DFT results

Ru2Fe [I4/mmm] was studied in DFT-PBEsol, where its density of states within about 0.4 eV of the Fermi level equals 1.084 states/eV per atom, its largest spin moment on one atom equals 1.877 μB and its orbital moment of the most magnetic element equals 0.058 μB.

Mo3ZrS2Te6 [P3m1] (same cell size and shape as TiMo3S2Te6) was studied in MS-PBEl, where its density of states within about 0.4 eV of the Fermi level equals 0.374 states/eV per atom.